First-principles data

[rev-vdW-DF2] AbC BaC-stacked antiparallel heterobilayer of CdI2-type ZnBr2 (top) and SnS2 (bottom), site letters run upward, cations lowercase and anions uppercase, layers constrained to equal in-plane lattice constants (remark: not checked against measurements): VBM relative to the vacuum level above = -6.878 eV, vacuum-aligned CBM (top-side vacuum reference) = -5.395 eV
[rev-vdW-DF2] a bilayer of BiTeBr (Br-Bi-Te from the bottom) on BiTeBr (Te-Bi-Br from the bottom) in AbC AcB stacking, sites lettered from the bottom, anions in capitals (remark: not checked against measurements): VBM relative to the vacuum level above = -5.847 eV, vacuum-aligned CBM (top-side vacuum reference) = -4.327 eV
[HSE06 on r2SCAN+rVV10 geometries] AbC/AbC-stacked ZrSSe over ZrSe2 (S, Zr and Se planes from the bottom up), site letters run upward, cations lowercase and anions uppercase, layers constrained to equal in-plane lattice constants (remark: not checked against measurements): valence-band maximum (VBM) at Γ vs. vacuum above the slab = -6.167 eV, fraction of the VBM state localized on layer 1 from the bottom = 99 %, fraction of the VBM state localized on layer 2 from the bottom = 1 %, E_C(M) − E_vac,top = -5.099 eV, layer 1 contribution to the CBM (layers counted from the bottom) = 83 %, layer 2 contribution to the CBM (layers counted from the bottom) = 17 %
[rev-vdW-DF2] a bilayer of GaSe-type Ga2SSe (S-Ga-Ga-Se from the bottom) on ZrS2 in AbC BaaB stacking, sites lettered from the bottom, anions in capitals, strained to a common lattice (remark: not checked against measurements): VBM relative to the vacuum level above = -6.000 eV, vacuum-aligned CBM (top-side vacuum reference) = -5.245 eV
[rev-vdW-DF2] bilayer of GaSe-type GaInS2 (S-In-Ga-S from the bottom) on SnS2 in AbC AbbA stacking, site letters run upward, cations lowercase and anions uppercase, layers constrained to equal in-plane lattice constants (remark: not checked against measurements): VBM relative to the vacuum level above = -6.244 eV, vacuum-aligned CBM (top-side vacuum reference) = -5.108 eV
[optB86b-vdW] bilayer of MoSiGeN4 (N-Si-N-Mo-N-Ge-N from the bottom) in AbBcBbA BaAcAaB stacking, stacking listed bottom to top, anions in uppercase (remark: not checked against measurements): VBM relative to the vacuum level above = -5.900 eV, vacuum-aligned CBM (top-side vacuum reference) = -5.140 eV
[HSE06 on r2SCAN+rVV10 geometries] antiparallel bilayer of GaSe-type AlS on GaS in AbbA BaaB stacking, site letters run upward, cations lowercase and anions uppercase, layers constrained to equal in-plane lattice constants (remark: not checked against measurements): valence band maximum with respect to the top-side vacuum level, at 0.20 of the Γ→K distance = -6.544 eV, fraction of the VBM state localized on layer 1 from the bottom = 55 %, fraction of the VBM state localized on layer 2 from the bottom = 45 %, E_C(M) − E_vac,top = -3.957 eV, layer 1 contribution to the CBM (layers counted from the bottom) = 10 %, layer 2 contribution to the CBM (layers counted from the bottom) = 90 %
[r2SCAN+rVV10] a bilayer of HfSSe (S-Hf-Se from the bottom) on GaSe in AbbA CaB stacking, sites lettered from the bottom, anions in capitals, strained to a common lattice (remark: not checked against measurements): valence band maximum with respect to the top-side vacuum level, at 0.17 of the Γ→K distance = -6.060 eV, fraction of the VBM state localized on layer 1 from the bottom = 88 %, fraction of the VBM state localized on layer 2 from the bottom = 12 %, E_C(M) − E_vac,top = -5.010 eV, layer 1 contribution to the CBM (layers counted from the bottom) = 1 %, layer 2 contribution to the CBM (layers counted from the bottom) = 99 %
[r2SCAN+rVV10] bilayer of BiTeI (Te-Bi-I from the bottom) in AbC BcA stacking, stacking listed bottom to top, anions in uppercase (remark: not checked against measurements): valence band maximum with respect to the top-side vacuum level, at 0.24 of the Γ→K distance = -6.147 eV, fraction of the VBM state localized on layer 1 from the bottom = 6 %, fraction of the VBM state localized on layer 2 from the bottom = 94 %, CBM energy at the Γ point referenced to the top-surface vacuum level = -4.685 eV, layer 1 contribution to the CBM (layers counted from the bottom) = 90 %, layer 2 contribution to the CBM (layers counted from the bottom) = 10 %
[DFT-LDA] bilayer of H-WSTe (S-W-Te from the bottom) in AbA CaC stacking, stacking listed bottom to top, anions in uppercase (remark: not checked against measurements; rough, as the gap is nearly or fully closed): VBM relative to the vacuum level above = -3.397 eV, vacuum-aligned CBM (top-side vacuum reference) = -3.297 eV
[rev-vdW-DF2] bilayer of GaSe-type GaInS2 (S-Ga-In-S from the bottom) on HfSe2 in AbC AccA stacking, site letters run upward, cations lowercase and anions uppercase, layers constrained to equal in-plane lattice constants (remark: not checked against measurements): VBM relative to the vacuum level above = -6.000 eV, vacuum-aligned CBM (top-side vacuum reference) = -5.513 eV
[HSE06 on r2SCAN+rVV10 geometries] parallel two-layer stack with GaS (AbbA sites) below and MgCl2 (CaB sites) above, site letters run upward, cations lowercase and anions uppercase, layers constrained to equal in-plane lattice constants (remark: not checked against measurements): valence band maximum with respect to the top-side vacuum level, at 0.25 of the Γ→K distance = -6.684 eV, fraction of the VBM state localized on layer 1 from the bottom = 98 %, fraction of the VBM state localized on layer 2 from the bottom = 2 %, E_C(M) − E_vac,top = -3.485 eV, layer 1 contribution to the CBM (layers counted from the bottom) = 100 %, layer 2 contribution to the CBM (layers counted from the bottom) = 0.00 %
[DFT-LDA] bilayer of H-MoSeTe (Te-Mo-Se from the bottom) on H-MoSeTe (Se-Mo-Te from the bottom) in AbA BcB stacking, stacking listed bottom to top, anions in uppercase (remark: not checked against measurements): VBM relative to the vacuum level above = -5.760 eV, vacuum-aligned CBM (top-side vacuum reference) = -4.585 eV
[r2SCAN+rVV10] α-In2Se3-structured bilayer In2S3 with cation coordination 4-6-6-4 and site sequence AbBcA BaCcB from bottom to top, in-plane lattice strained +2% along both axes, site letters run upward, cations lowercase and anions uppercase (remark: not checked against measurements): valence band maximum with respect to the top-side vacuum level, at 0.41 of the Γ→K distance = -5.631 eV, fraction of the VBM state localized on layer 1 from the bottom = 50 %, fraction of the VBM state localized on layer 2 from the bottom = 50 %, CBM energy at the Γ point referenced to the top-surface vacuum level = -4.459 eV, layer 1 contribution to the CBM (layers counted from the bottom) = 54 %, layer 2 contribution to the CBM (layers counted from the bottom) = 46 %
[DFT-LDA] bilayer of HfSSe (Se-Hf-S from the bottom) on HfSSe (S-Hf-Se from the bottom) in AbC AbC stacking, stacking listed bottom to top, anions in uppercase (remark: not checked against measurements): VBM relative to the vacuum level above = -5.759 eV, vacuum-aligned CBM (top-side vacuum reference) = -5.335 eV
[rev-vdW-DF2] monolayer GaSe-type InTe on a polar monolayer of α-In2Se3-type Ga2Se3, √3×√3 on 2×2 cells, rotated by 30°, the polar layer strained to fit, the polar layer's dipole towards GaSe-type InTe, which lies on its fourfold side (remark: not checked against measurements): VBM relative to the vacuum level above = -4.925 eV, vacuum-aligned CBM (top-side vacuum reference) = -4.268 eV
[DFT-LDA] an antiparallel bilayer of Bi2Te3 in AbCaB CbAcB stacking, sites lettered from the bottom, anions in capitals (remark: not checked against measurements): VBM relative to the vacuum level above = -5.125 eV, vacuum-aligned CBM (top-side vacuum reference) = -4.570 eV
[GGA-PBEsol] a CuInP2S6-type monolayer of CuInP2Se6, at +4% biaxial strain, relaxed from a polar start, dipole pointing up (remark: not checked against measurements): VBM relative to the vacuum level above = -5.592 eV, vacuum-aligned CBM (top-side vacuum reference) = -4.863 eV
[optB86b-vdW] 2L MoSSe (SeMoS–SMoSe, AbA BcB stacking), compressive normal stress of 4 GPa across the layers, letters run bottom to top, capital letters denote anions (remark: not checked against measurements): VBM relative to the vacuum level above = -4.567 eV, vacuum-aligned CBM (top-side vacuum reference) = -3.954 eV
[r2SCAN+rVV10] bilayer with PtSe2 below and PtSSe above, AbC AcB stacking, PtSSe layered S-Pt-Se from the bottom, site letters run upward, cations lowercase and anions uppercase, layers constrained to equal in-plane lattice constants (remark: not checked against measurements): valence band maximum with respect to the top-side vacuum level, at 0.24 of the Γ→K distance = -5.045 eV, fraction of the VBM state localized on layer 1 from the bottom = 65 %, fraction of the VBM state localized on layer 2 from the bottom = 35 %, conduction band edge at a fraction 0.50 of the Γ→M path, referenced to the vacuum level above the slab = -4.258 eV, layer 1 contribution to the CBM (layers counted from the bottom) = 23 %, layer 2 contribution to the CBM (layers counted from the bottom) = 77 %
[rev-vdW-DF2] parallel bilayer of Sb2Te3 in AbCaB AbCaB stacking, stacking listed bottom to top, anions in uppercase (remark: not checked against measurements): VBM relative to the vacuum level above = -4.945 eV, vacuum-aligned CBM (top-side vacuum reference) = -4.483 eV
[optB86b-vdW] a parallel bilayer of Bi2SeTe2 in AbCaB CaBcA stacking, sites lettered from the bottom, anions in capitals (remark: not checked against measurements): VBM relative to the vacuum level above = -5.258 eV, vacuum-aligned CBM (top-side vacuum reference) = -4.704 eV
[optB86b-vdW] parallel heterobilayer of MgCl2 on SnS2 with AbC AbC stacking, site letters run upward, cations lowercase and anions uppercase, layers constrained to equal in-plane lattice constants (remark: not checked against measurements): VBM relative to the vacuum level above = -6.755 eV, vacuum-aligned CBM (top-side vacuum reference) = -5.245 eV
[r2SCAN+rVV10] a bilayer of GaSe-type Ga2SSe (S-Ga-Ga-Se from the bottom) on GaSe in AbbA CbbC stacking, sites lettered from the bottom, anions in capitals, strained to a common lattice (remark: not checked against measurements): valence band maximum with respect to the top-side vacuum level, at 0.14 of the Γ→K distance = -5.666 eV, fraction of the VBM state localized on layer 1 from the bottom = 62 %, fraction of the VBM state localized on layer 2 from the bottom = 38 %, CBM energy at the Γ point referenced to the top-surface vacuum level = -3.656 eV, layer 1 contribution to the CBM (layers counted from the bottom) = 9 %, layer 2 contribution to the CBM (layers counted from the bottom) = 91 %